[ωB97M-V//r²SCAN+rVV10] amine-functionalized monoclinic HfO2(001) bearing 3.8 bridging NH2 and 3.8 bridging OH groups per square nanometer, reaction C4H9S* + H* → BuSH at a full inhibitor layer of butanethiol (bound by BuSH + NH2* → C4H9S* + NH3; 3.8 per nm²), supercell area of 1.06 nm² (remark: r2SCAN+rVV10 missed its lab check on layers' densities and losses; a lower path may exist; the slab has a lower form): energy barrier = 1.28 eV